{"formula": "orthorhombic Bi2MgPd", "sg": "Cmcm, No. 63", "xc": "r2SCAN+rVV10", "volume [Å³/atom]": 24}
{"formula": "triclinic Bi3GdO6", "sg": "P-1, No. 2", "xc": "r2SCAN+rVV10", "largest atomic moment [μB]": 6.88, "magnetisation [T]": 0.00, "lead of parallel spins over the best other order [meV per magnetic atom]": -1}
{"formula": "Gd3Nb4O3", "sg": "Cm", "xc": "r2SCAN meta-GGA", "calculated band gap [eV]": 0.0}
{"formula": "trigonal SbSe", "sg": "P-3m1, No. 164", "xc": "r2SCAN+D4", "calculated band gap [eV]": 0.0}
{"formula": "hexagonal HgNaSb", "sg": "P63mc, No. 186", "case": "start: HSE06", "xc": "G₀W₀@HSE06 with spin-orbit coupling", "margin of the class by G0W0 [eV]": 0.53, "inversion energy by G0W0 (negative if inverted) [eV]": -0.53, "lasting inversion energy by G0W0 [eV]": -0.53}
{"formula": "MgSe", "sg": "P42/mmc", "xc": "r2SCAN meta-GGA", "volume [Å³/atom]": 26}
{"formula": "triclinic As4CoFeRhSb", "sg": "P1, No. 1", "xc": "r2SCAN+rVV10", "density [g/cm³]": 8.00, "energy above competing phases [meV/atom]": 67, "cohesive energy [eV/atom]": 4.15, "states at Fermi level [per eV per atom]": 0.11}
{"formula": "tetragonal Fe13O20Zr2", "sg": "I-4, No. 82", "case": "element: Fe", "xc": "PBEsol+U+V (U and V by linear response)", "largest moment of an atom by PBEsol+U+V [μB]": 3.87}